DFT results

trigonal ordered Al1.5In0.5NAs (space group P3m1); PBE+D3(BJ) (remark: doubtful: it includes the strain energy of another functional's geometry); mixing enthalpy with respect to P3m1 Al2NAs and P3m1 In2NAs: -12.76 meV per atom